Calculated properties

* ordered In0.8Ga0.2As0.2Sb0.8 in R-3m, pressurized to 1 GPa: r²SCAN lattice constant a 4.148 Å, c 52.00 Å, crystallographic density D_x 7.015 g/cm^3, ⟨d_NN⟩ 2.906 Å, shortest Ga nearest-neighbour distance 2.864 Å, distance from Ga to its farthest first-shell neighbor 2.864 Å
* vanadium platinum sulfide (VPtS4) in P2/m, pressurized to 1 GPa: PBE+D3(BJ) lattice constant a 5.047 Å, cell length b 3.394 Å, c 5.962 Å, crystallographic density D_x 6.086 g/cm^3, ⟨d_NN⟩ 2.367 Å, shortest Pt nearest-neighbour distance 2.378 Å
* zinc vanadium iron oxide (ZnVFeO4) in Cmcm: PBE+U lattice constant a 5.820 Å, cell length b 9.089 Å, c 6.351 Å
* HgGeO3 in R32: r²SCAN lattice constant a 5.508 Å, c 13.44 Å, crystallographic density D_x 9.065 g/cm^3, ⟨d_NN⟩ 1.986 Å
* ScSbTe3 in Immm, pressurized to 4 GPa: PBE lattice constant a 4.102 Å, cell length b 6.064 Å, c 22.89 Å, crystallographic density D_x 6.412 g/cm^3, ⟨d_NN⟩ 2.925 Å
* ordered Mg0.5Cd0.5Se0.25Te0.75 in Amm2: PBE lattice constant a 4.567 Å, cell length b 9.144 Å, c 12.85 Å, crystallographic density D_x 4.550 g/cm^3, ⟨d_NN⟩ 2.738 Å, shortest Cd nearest-neighbour distance 2.728 Å
* lithium europium niobium carbide (Li3Eu2NbC4) in C2/c: PBE+U lattice constant a 11.99 Å, cell length b 5.605 Å, c 9.720 Å, cell angle beta (conventional cell) 114.4 °
* CaZnGeSb2 in P-6m2: r²SCAN lattice constant a 4.332 Å, c 17.87 Å, crystallographic density D_x 4.823 g/cm^3, ⟨d_NN⟩ 2.794 Å